Simulation summary

Y3Ag4MnS8 (C2/m, no. 12) by r2SCAN shifted to the HSE06 gap -> static index of refraction (electronic only) 2.98, electronic contribution to the dielectric constant 8.87, index of refraction at 589 nm 2.66, optical birefringence (λ → ∞) 0.379, Δn(589 nm) 0.566, E_onset (direct absorption, α = 1/μm) 0.90 eV
AgPb5Cl12 (C2/m, no. 12) by r2SCAN+rVV10 shifted to the HSE06 gap -> static index of refraction (electronic only) 2.07, electronic contribution to the dielectric constant 4.28, index of refraction at 589 nm 2.11, optical birefringence (λ → ∞) 0.170, Δn(589 nm) 0.284, E_onset (direct absorption, α = 1/μm) 1.51 eV
C18H12BrNO3 (P1, no. 1) by r2SCAN+rVV10 shifted to the HSE06 gap -> static index of refraction (electronic only) 1.80, electronic contribution to the dielectric constant 3.25, index of refraction at 589 nm 1.86, optical birefringence (λ → ∞) 0.222, Δn(589 nm) 0.253, Abbe value 18
Rb3Np(PO4)2 (C2/m, no. 12) by r2SCAN shifted to the HSE06 gap -> static index of refraction (electronic only) 1.64, electronic contribution to the dielectric constant 2.69, index of refraction at 589 nm 1.66, optical birefringence (λ → ∞) 0.026, Δn(589 nm) 0.035, Abbe value 46